According to PBEsol, a neutral tungsten antisite on the titanium site (14-fold site) in Ti3W (Cmcm) (W-rich environment, 32 atoms per supercell) has a defect formation energy of 0.19 eV.

At the HSE06 level, the neutral yttrium self-interstitial in La6YS8 (I4/mmm) (30-atom supercell, referenced to the pure elements) (remark: doubtful: it includes the strain energy of another functional's geometry) shows a defect formation energy of -0.81 eV.

At the PBEsol level, the neutral boron interstitial in CrRu2Co (P4/mmm) (32-atom supercell, referenced to the pure elements) shows a defect formation energy of -0.10 eV.

At the PET-OMAD-S (machine-learned potential) level, a neutral aluminum antisite on the gold site in La2AuAl6Ge4 (R-3m) (52-atom supercell, referenced to the pure elements) shows a defect formation energy of 2.45 eV.